| crystal | symmetry | system | theory | remark | isotropic ⁹¹Zr hyperfine coupling a [MHz] |
|---|---|---|---|---|---|
| monoclinic ZrO2 | P21/c | Al on Zr's site next to N on O's site, charge +3, spin 1/2, on the O site with 3 Zr at a mean 2.09 Å, about C1 symmetry, nucleus: Zr with 7 O at 2.03 to 2.40 Å, 3.38 Å from the atom with the most spin | DD-PBE0 on HSE06 geometries | the isotropic part is numerically unsure by about 3 MHz; the isotropic part lacks core polarization | -5.08 |
| HfZrO4 | Pc | Al on Hf's site next to N on O's site, polar orthorhombic phase, Hf and Zr in alternate (001) planes, charge +1, spin 1/2, on the O site with 2 Hf and 1 Zr at a mean 2.11 Å, about C1 symmetry, nucleus: Zr with 6 O at 2.03 to 2.22 Å and 1 N at 2.36 Å, 2.36 Å from the atom with the most spin | DD-PBE0 on HSE06 geometries | the isotropic part is numerically unsure by about 3 MHz; the isotropic part lacks core polarization | 7.90 |
| zircon-type ZrSiO4 | - | La replacing Zr, charge 0, spin 1/2, about C1 symmetry, nucleus: Zr with 8 O at 2.05 to 2.31 Å, 2.11 Å from the atom with the most spin | DD-PBE0 on HSE06 geometries | the defect's images may have set the spin's place; the isotropic part is numerically unsure by about 3 MHz; the isotropic part lacks core polarization | 10.8 |
| monoclinic hafnium oxide | P2_1/c | complex of Zr replacing Hf and H in an interstitial position, charge 0, spin 1/2, about C1 symmetry, nucleus: Zr with 7 O at 2.14 to 2.25 Å and 1 H at 2.34 Å, part of the defect and with the most spin | DD-PBE0 on HSE06 geometries | hardly checked against measurements for such a metal; this charge is never the stable one; much of the isotropic part may be the PAW potential's error; the isotropic part is numerically unsure by about 3 MHz; the orbital term is left out, and may be large; the isotropic part lacks core polarization | 87.8 |
| hexagonal La2O3 | P-3m1 | Zr on La's site next to interstitial O, charge +2, spin 1/2, about C1 symmetry, nucleus: Zr with 6 O at 2.05 to 2.33 Å, part of the defect, 2.33 Å from the atom with the most spin | hybrid DFT (HSE06) | the isotropic part is numerically unsure by about 3 MHz; the isotropic part lacks core polarization | 8.80 |
| α-quartz silica | P3_221 | complex of Ge replacing Si and Zr replacing Si, charge -1, spin 1/2, about C1 symmetry, nucleus: Zr with 5 O at 1.92 to 2.57 Å, part of the defect, 3.15 Å from the atom with the most spin | hybrid DFT (HSE06) | a lower, rearranged state exists; the isotropic part is numerically unsure by about 3 MHz; the isotropic part lacks core polarization | -2.88 |